Computed values

Task: estimate the r²SCAN+U result for monoclinic V₃TmO₉ [C2/c] (remark: 4f levels left out).
Answer: calculated Eg 3.2 eV

Task: estimate the hybrid DFT (HSE06) result for Mg2InCr3S8 [R-3m].
Answer: calculated Eg 2.7 eV

Q: What does hybrid DFT (HSE06) give for orthorhombic ScCuBaTe₃ [Cmcm]?
A: The calculated Eg is 0.8 eV.

Task: estimate the r²SCANh result for cubic BiSc₃O [Pm3̄m].
Answer: calculated Eg 0.0 eV

Q: What does G0W0 with spin-orbit coupling give for monoclinic NbAlO₄ [C2/m]?
A: The calculated Eg is 5.4 eV.

Q: What does hybrid DFT (HSE06) give for rhombohedral TaTlBr₃Cl₃ [R3m]?
A: The calculated Eg is 2.8 eV.

Q: What does HSE06+D3 give for monoclinic Zn₂Cd₂Te₃Se [C2]?
A: The calculated Eg is 1.9 eV.

Q: What does hybrid DFT (HSE06) give for triclinic SnPb₇Rb₂₄F₄₈ [P1̄]?
A: The calculated Eg is 2.2 eV.

Q: What does hybrid DFT (HSE06) give for monoclinic Cu₁₆Gd₁₅SbO₄₈ [Cm]?
A: The calculated Eg is 1.6 eV.

Q: What does r²SCANh give for CuInSnSe4 [I-4]?
A: The calculated Eg is 1.3 eV.
Measurements on CuInSnSe4 (tetragonal) find a band gap of 0.71 eV.

Task: estimate the G0W0 with spin-orbit coupling result for pyrochlore In₂Si₂O₇.
Answer: calculated Eg 4.3 eV

Q: What does DFT (r2SCAN) give for orthorhombic Ba₅B₃O₉Cl [C222₁]?
A: The calculated Eg is 4.3 eV.

Q: What does hybrid DFT (HSE06) give for trigonal SnLuSbO₆ [P312]?
A: The calculated Eg is 4.7 eV.

Q: What does hybrid DFT (HSE06) give for triclinic AlZn₃CuS₅ [P1]?
A: The calculated Eg is 3.1 eV.

Task: estimate the hybrid DFT (HSE06) result for monoclinic Ru₃ZrSr₄O₁₂ [C2/m].
Answer: calculated Eg 1.4 eV

Task: estimate the hybrid DFT (HSE06) result for orthorhombic PoO₂ [Pbca].
Answer: calculated Eg 3.6 eV

Task: estimate the hybrid DFT (HSE06) result for monoclinic NbMg₂N₃ [C2/c].
Answer: calculated Eg 2.0 eV

Task: estimate the DFT (r2SCAN) result for orthorhombic In₄CuSr [Cmcm].
Answer: calculated Eg 0.0 eV

Q: What does hybrid DFT (HSE06) give for monoclinic Hg₂TeO₅ [C2/c]?
A: The calculated Eg is 0.8 eV.

Task: estimate the hybrid DFT (HSE06) result for orthorhombic Al₂Li₂SiO₆ [C222].
Answer: calculated Eg 6.4 eV

Task: estimate the G0W0 with spin-orbit coupling result for hexagonal GaLuO₃ [P6₃cm].
Answer: calculated Eg 5.0 eV

Task: estimate the r²SCANh result for stannite-type CdCu₂SiTe₄.
Answer: calculated Eg 1.3 eV

Q: What does DFT (r2SCAN) give for ScSbS3 [Pnma]?
A: The calculated Eg is 1.7 eV.

Task: estimate the DFT (r2SCAN) result for monoclinic Ru₃Ba₂O₈ [C2/m].
Answer: calculated Eg 0.5 eV

Q: What does DFT (r2SCAN) give for La2Au12Ga7 [P-6]?
A: The calculated Eg is 0.0 eV.

Q: What does hybrid DFT (HSE06) give for monoclinic TiCaGeO₅ [C2/c]?
A: The calculated Eg is 4.5 eV.

Task: estimate the DFT (r2SCAN) result for tetragonal In₂RhCa₅ [I4/mcm].
Answer: calculated Eg 0.0 eV

Task: estimate the hybrid DFT (HSE06) result for triclinic RhIn₇Se₂₀ [P1].
Answer: calculated Eg 1.7 eV

Task: estimate the r²SCANh result for triclinic Mo₈ZnCa₇O₃₂ [P1] (spin polarisation off).
Answer: calculated Eg 4.4 eV

Task: estimate the hybrid DFT (HSE06) result for K2PtC2 [P-3m1].
Answer: calculated Eg 1.6 eV

Q: What does DFT (r2SCAN) give for orthorhombic SnCu₆Ge [Pmm2]?
A: The calculated Eg is 0.0 eV.

Task: estimate the DFT (r2SCAN) result for WRh7 [C2/m].
Answer: calculated Eg 0.0 eV